| Formula | Symmetry | Case | Functional | Result |
|---|---|---|---|---|
| Zn₅CdS₃Se₃ | Cm, #8 | - | rVV10 | calculated max. energy gap near EF 1.132 eV; calculated ε(lowest unoccupied) − ε(highest occupied) 1.132 eV |
| CuNiCo (110) | P4mm, #99 | 3.5-Å-thick slab | PBEsol | magnetic moment per atom 0.82 Bohr magnetons per atom |
| Ga₄In₄Se₇Te | Pm, #6 | neutral interstitial oxygen (Oᵢ), relative to the pure elements, supercell of 32 atoms | r²SCAN+D3(BJ) | energy of formation -2.31 eV |
| Ga₆NiLa₂ (111) | Fm3̄m, #225 | 10.2-Å-thick slab | PBEsol | electron work function 3.93 eV |